Computed values

Ca$_2$InN in Cmcm; DFT-r2SCAN; resistivity at 300 K of a square wire 8 nm wide in r2SCAN, with any correction for spin-orbit coupling 81.3 μΩ cm; Drude lifetime of the electrons at 300 K 5.9 fs; phonon-limited resistivity at 77 K by Ziman's formula in r2SCAN, with any correction for spin-orbit coupling 23.36 μΩ cm; plasma energy in r2SCAN 2.84 eV; rise of the phonon-limited resistivity with temperature at 300 K in r2SCAN, with any correction for spin-orbit coupling 0.344 % per K; ratio of the highest to the lowest resistivity by direction in r2SCAN, with any correction for spin-orbit coupling 45.63
P$_4$Pd in P2$_1$/c; DFT-r2SCAN; resistivity at 300 K of a square wire 8 nm wide in r2SCAN, with any correction for spin-orbit coupling 74.7 μΩ cm; Drude lifetime of the electrons at 300 K in r2SCAN, with any correction for spin-orbit coupling 4.7 fs; phonon-limited resistivity at 77 K by Ziman's formula in r2SCAN, with any correction for spin-orbit coupling 12.53 μΩ cm; plasma energy in r2SCAN, with any correction for spin-orbit coupling 3.86 eV; rise of the phonon-limited resistivity with temperature at 300 K in r2SCAN, with any correction for spin-orbit coupling 0.367 % per K; ratio of the highest to the lowest resistivity by direction in r2SCAN, with any correction for spin-orbit coupling 1.74
CY in C2/m; DFT-r2SCAN; resistivity at 300 K of a square wire 8 nm wide in r2SCAN, with any correction for spin-orbit coupling 59.2 μΩ cm; Drude lifetime of the electrons at 300 K in r2SCAN, with any correction for spin-orbit coupling 8.8 fs; phonon-limited resistivity at 77 K by Ziman's formula in r2SCAN, with any correction for spin-orbit coupling 8.15 μΩ cm; plasma energy in r2SCAN, with any correction for spin-orbit coupling 3.05 eV; rise of the phonon-limited resistivity with temperature at 300 K in r2SCAN, with any correction for spin-orbit coupling 0.404 % per K; ratio of the highest to the lowest resistivity by direction 2.01
α-Zr in P63/mmc; DFT-r2SCAN; resistivity at 300 K of a square wire 8 nm wide in r2SCAN, with any correction for spin-orbit coupling 53.7 μΩ cm; Drude lifetime of the electrons at 300 K in r2SCAN, with any correction for spin-orbit coupling 7.0 fs; phonon-limited resistivity at 77 K by Ziman's formula in r2SCAN, with any correction for spin-orbit coupling 7.96 μΩ cm; plasma energy in r2SCAN, with any correction for spin-orbit coupling 4.06 eV; rise of the phonon-limited resistivity with temperature at 300 K in r2SCAN, with any correction for spin-orbit coupling 0.350 % per K; ratio of the highest to the lowest resistivity by direction 1.17